First-principles data

r²SCAN+rVV10 gives an unsupported (001) nanosheet comprising 6 cationic layers of antipolar Pbca-ZrO2 (indexed on a 10.1 × 5.3 × 5.1 Å cell, bare, doped with 1 Al for Zr and 1 interstitial H per 53 Å² cell, dopants in the middle layers) (remark: not checked against measurements; includes a lasting rearrangement of the host; includes a rearrangement of a face) an Al dopant formation energy with α-Al2O3 and H2O as sources and monoclinic ZrO2 as sink of 0.940 eV per Al and a magnitude of the change in the vacuum-level step ΔE_vac due to doping of 1.07 eV.